## cubic BaSnO3 (Pm-3m)
r2SCAN's bands and phonons, by Fröhlich's formula results
Fröhlich α (electron or hole, whichever is larger) with r2SCAN phonons: 3.5